First-principles data

## Mo<sub>2</sub>ReSnS<sub>8</sub> (Pm)
HSE06+D3(BJ) results
remark: doubtful: it includes the strain energy of another functional's geometry
energy relative to the Pmm2 order with 57% unlike pairs: -9.823 meV/atom